DFT results

We ran PET-OMAD-S+D3(BJ) (machine-learned potential) on AlB2N3(100) (I-4m2, no. 119) (thickness t = 4.1 Å) and found that its surface energy is 2.89 J/m². When YScInN3(010) (Imm2, no. 44) (thickness t = 4.7 Å) is calculated with GGA-PBE, the surface energy is 0.83 J/m². We ran LDA (VWN) on NbPS(001) (Immm, no. 71) (thickness t = 17.9 Å) (remark: doubtful: it includes the strain energy of another functional's geometry) and found that its surface energy is 1.58 J/m². When In4GaAs2Sb3(11-20) (R3m, no. 160) (thickness t = 4.5 Å) is calculated with GGA-PBE, the surface energy is 0.27 J/m². We ran GGA-PBEsol on L10 NiFe(110) (thickness t = 7.0 Å) and found that its surface energy is 2.77 J/m². We ran r²SCAN on SnSiO4(010) (P21212, no. 18) (thickness t = 7.4 Å) and found that its surface energy is 1.18 J/m². We ran GGA-PBEsol on the (11-20) surface of Ga3AsSb2 (P3m1) (6.3 Å film) and found that its surface energy is 0.59 J/m². We ran RPBE on the (010) surface of BAlN2 (Pmn21) (5.0 Å film) (remark: doubtful: it includes the strain energy of another functional's geometry) and found that its surface energy is 5.02 J/m². When the (11-20) surface of KTiSe2 (R3m) (5.6 Å film) is calculated with LDA (remark: doubtful: it includes the strain energy of another functional's geometry), the surface energy is 0.49 J/m². We ran GGA-PBE on CdHgSTe(11-20) (R3m, no. 160) (thickness t = 6.7 Å) and found that its surface energy is 0.16 J/m². When W2CoB2(100) (Immm, no. 71) (thickness t = 7.9 Å) is calculated with LDA (remark: doubtful: it includes the strain energy of another functional's geometry), the surface energy is 4.39 J/m². When LiC(010) (Immm, no. 71) (thickness t = 9.6 Å) is calculated with PET-MAD-S 1.6 (machine-learned potential), the surface energy is 0.94 J/m². We ran LDA on ZrTiGeSi3(100) (C2, no. 5) (thickness t = 8.7 Å) (remark: doubtful: it includes the strain energy of another functional's geometry) and found that its surface energy is 1.78 J/m². When the (001) surface of β-tin Si (I41/amd) (4.6 Å film) is calculated with SevenNet-0 (machine-learned potential), the surface energy is 0.77 J/m². In the lab, Si (Fd-3m) shows a surface energy of 1.24 J/m² (single crystal, solid-vapour). We ran GGA-PBE on t-zirconium dioxide(100) (thickness t = 3.6 Å) (remark: doubtful: it includes the strain energy of another functional's geometry) and found that its surface energy is 0.83 J/m². Measurements on ZrO2 (tetragonal, P42/nmc) find a mean surface energy of 0.9 J/m² (nanostructure, surface enthalpy, nanocrystalline samples, area from XRD crystallite size, oxide melt solution calorimetry). We ran PBE+D3(BJ) on the (11-20) surface of bismuth antimonide (BiSb) (R3m, no. 160) (thickness t = 4.4 Å) (remark: doubtful: it includes the strain energy of another functional's geometry) and found that its surface energy is 0.46 J/m².